Formula	Case	Method	Remark	net growth per cycle (GPC) of Ru at 200 °C [atoms/nm²]	net growth per cycle (GPC) of Ru at 300 °C [atoms/nm²]
thermal ALD of Ru on Ru(0001) from Ru3(CO)12, then NH3	doses: 10 Pa for 2 s then 100 Pa for 10 s, with 5 s purges	a mean-field microkinetic model on optB88-vdW//rev-vdW-DF2 (worse than guessing on published processes)	this model missed its lab check; the model has no sink for the precursor's carbon, so any that stays limits growth; unlimited, CVD-like growth from an endless supply of gas, with solid C favoured	3200	250000